compound, space group, system, method, average bond length from Ni to its 12 closest atoms [Å], average bond length from Pd to its 12 closest atoms [Å]
monoclinic Ag2Cu2NiPdSn2, Pm, 2 + 2 superlattice, PBEsol, 2.767, 2.818